4H-silicon carbide (P6₃mc), B_Si–Cl_C center, 4H polytype, charge +1, spin 1/2, on the hexagonal site of C and the quasi-cubic site of Si, about C1 symmetry, nucleus: Si with 4 C at 1.89 to 1.91 Å and 1 Si at 2.64 Å, 2.64 Å from the atom with the most spin
functional: PBEsol on HSE06 geometries
remark: the isotropic part lacks core polarization
isotropic ²⁹Si hyperfine coupling a: -2.83 MHz
axial ²⁹Si hyperfine coupling b (A∥ = a + 2b): -1.55 MHz

α-gallium(III) nitride, P_N–Fᵢ center, total spin moment of 1 μB in the 0 charge state and 0 μB in the -1 charge state
functional: r2SCAN + one-dimensional multiphonon theory with HSE06 coupling
remark: one charge is never the lowest (negative U); such values missed their lab check badly, and real capture can be far faster
direct multiphonon capture cross-section at 300 K (electron capture at charge 0): 9.3e-18 cm²

amorphous indium-zinc oxide (1:1 In:Zn), O atom (of a hydroxyl; neighbours Zn at 1.90 Å (which has 4 O), Zn at 2.03 Å (4 O), In at 2.35 Å (5 O); H at 1.002 Å; 1.0 Å from the defect) at interstitial H (charge +1; as a hydroxyl; nearest metals Zn at 2.5 Å, Zn at 2.5 Å, In at 2.7 Å, In at 3.0 Å and In at 3.0 Å), broadened by 1 eV, energy scale aligned to the experimental peak of ZnO
functional: r2SCAN with half a core hole
remark: not checked against measurements; a learned potential made the glass
peak cross-section of the O K-edge absorption (1st of 3 peaks): 0.71 Mb
peak cross-section of the O K-edge absorption (2nd of 3 peaks): 1.21 Mb
peak cross-section of the O K-edge absorption (3rd of 3 peaks): 1.58 Mb

vitreous GeSe, reaction Ge-Ge + CH3OH → Ge-OCH3 + H-Ge of one molecule with one Ge-Ge bond, at a 2.52 Å bond chosen for low transition-state and product energies, attacked Ge: 3 Se + 1 Ge, leaving Ge: 2 Se + 2 Ge at 96°, 102° and 140° to the bond
functional: PBE0-D3(BJ) on r2SCAN+rVV10 geometries
remark: not checked against measurements; a learned potential made the glass
energy of the molecule beside the bond before it reacts (relative to the free gas and the empty glass): -0.07 eV

diamond-cubic germanium (Fd3̄m), point defect Pt_Ge, at the measured lattice, charge -1, spin 1/2, about Cs symmetry, nucleus: Ge with 4 Ge at 2.45 to 2.49 Å, 3.85 Å from the atom with the most spin, mean of 2 alike
functional: HSE
remark: sensitive to the k-mesh; rough, as it's sensitive to the k-mesh; the isotropic part lacks core polarization
principal ⁷³Ge hyperfine value (smallest in size): -10.7 MHz
principal ⁷³Ge hyperfine value (middle in size): -10.9 MHz
principal ⁷³Ge hyperfine value (largest in size): -13.9 MHz

(001)Si/Si₄O₅N₂ structure, Si atom (bonded to 2 O at 1.65 to 1.68 Å, 1 N at 1.79 Å and 1 Si at 2.43 Å; 2.1 Å from the defect's centre; 1.5 Å into the amorphous Si4O5N2 from the interface) at an O vacancy with added H (charge +1; 0.1 Å into the Si from the interface) in a stack
functional: PBEsol ΔSCF on HSE06 geometries
remark: atoms' shifts narrowly missed their lab check; one small model of the interface; the frozen core made Si's shifts 12% too large in test molecules; includes this model's interface dipole
core-level Si 2p binding-energy shift (relative to the mean line inside the Si without the defect): 3.27 eV
initial-state part of the Si 2p shift (relative to the mean line inside the Si without the defect): 2.27 eV
final-state (screening) part of the Si 2p shift (relative to the mean line inside the Si without the defect): 1.00 eV

parallel-plate capacitor of wurtzite-type Al₀.₆₇Sc₀.₃₃N(0001) with both Mo(110) plates grounded, 8 cation planes thick, ordered alloy with zigzag chains of the rarer cation, bcc Mo strained to fit the film, single domain, with 1/3 F added for each outermost cation at its top interface, polarized toward the top interface
functional: LDA on r2SCAN+rVV10 geometries
remark: not checked against measurements
shift of the top interface's electron barrier from the stoichiometric interface's: -0.07 eV

antipolar orthorhombic (Pbca) HfO2 with S on 6.25% of the anion sites, σ = 0, Hf₃₂O₆₀S₄ supercell
functional: r2SCAN+rVV10
remark: not checked against measurements
energy relative to the polar Pca21 phase: -32.1 meV per formula unit

shorted capacitor of polar (Pca21) Hf0.5Zr0.5O2 (001) on Ti-ended TiN(111) and under Al(111), 8 cation planes thick, ordered alloy, rock-salt TiN and fcc Al strained to fit the film, abrupt single-domain model, polarization counted from cubic fluorite, at the top electrode
functional: spin-polarized r2SCAN+rVV10 on geometries relaxed without spin
remark: the same calculation in r2SCAN+rVV10 missed its lab check; the top electrode is strained by up to 6.9%; an electrode reconstructed; includes any change in the interface's bonding
change in the electron barrier on polarization switching (pointing away from the electrode minus toward it): -0.45 eV

rupture of the silicon–oxygen bond of the low-k organosilicate model compound Si(CH₃)F₂-OSiH₃ by the OH⁻ anion in an aqueous medium, 3 added explicit waters, c(etchant) = 1 mol/L, along the associative path
functional: ωB97M-V/SMD//B3LYP-D4
remark: this method missed its lab check
Gibbs energy barrier at 25 °C (largest rise from the reactants or any minimum reached first): 51.0 kJ/mol
log10 of the Eyring rate per bond in s⁻¹ (25 °C, 1 mol/L of etchant): 3.9

Nb substituting for one Si atom at a depth of 1.9 Å in Co/Si-terminated CoSi₂(110)
functional: rev-vdW-DF2
remark: this method missed its lab check on pure metals
substitution energy (Nb taken from solid Nb, Si returned to solid Si): 0.28 eV
segregation energy (from the like site 3.8 Å deep, negative if this site is favored): -0.18 eV

(100)-oriented t-ZrO₂ (P42/nmc) between two iridium (110) electrodes shorted together, 8 cation planes, same lattice as the polar phase, pseudocubic indices, fourfold axis parallel to the film plane along the polar phase's long axis, fcc Ir electrodes strained onto the film, abrupt monodomain
functional: r2SCAN+rVV10
remark: not checked against measurements
out-of-plane zero-field polarization of the structure in the film's middle (counted from cubic fluorite): 3.2 μC/cm²
electric displacement field in the film's middle: 3.4 μC/cm²
out-of-plane strain in the film's middle (relative to the bulk at the same in-plane lattice): 0.2 %

reaction MoHCp(CO)3* → MoH(CO)3* + (Cp)* on Mo(110) precovered with 9.1 NH per nm², 1.75 nm² of surface per periodic cell
functional: harmonic transition-state theory on RPBE//rev-vdW-DF2
remark: the layer has a lower arrangement that the search missed; the barrier may be far too high, as the path may not begin at the reactant's lowest pose; only an estimate, as no saddle converged; may be too fast, as any rise to the separated fragments isn't counted
log10 of the reaction probability per collision from the gas (300 °C, if the layer doesn't block it): -21.0

zinc-blende indium(III) phosphide (F4̄3m), Cd_In–P_In center, charge +1, Cs symmetry, local vibrational mode: the 8th highest of 9 found about its light atoms, in a phonon gap
functional: r²SCAN
remark: its lab check passed, but had no case like this; further local modes may be missing
harmonic wavenumber: 189 cm-1

gaseous CoCp(SMe2), name: (cyclopentadienyl)(dimethyl sulfide)cobalt
functional: G0W0@ωB97X-D3(BJ)//ωB97X-D3(BJ)
remark: not checked against measurements
binding energy of occupied level 13 (counted from the highest, with levels of like energy grouped): 12.3 eV
binding energy of occupied level 14 (counted from the highest, with levels of like energy grouped): 12.3 eV
binding energy of occupied level 15 (counted from the highest, with levels of like energy grouped): 12.8 eV
binding energy of occupied level 16 (counted from the highest, with levels of like energy grouped): 13.0 eV
binding energy of occupied level 17 (counted from the highest, with levels of like energy grouped): 13.0 eV
binding energy of occupied level 18 (counted from the highest, with levels of like energy grouped): 13.4 eV

a free-standing (100) film of 6 cation layers cut from non-polar orthorhombic (Pbcn) Hf0.5Zr0.5O2, indexed on a 4.9 × 5.7 × 5.2 Å cell, Hf and Zr in alternate planes, at -3% biaxial strain, bare
functional: LDA on r2SCAN+rVV10 geometries
remark: not checked against measurements; it may have no barrier to the lower form; only metastable
surface energy (mean of both faces, relative to the equally strained crystal): 2.16 J/m2
energy relative to the bulk monoclinic (P21/c) phase without strain: 819.9 meV per cation
magnitude of the difference between its faces' vacuum levels: 0.26 eV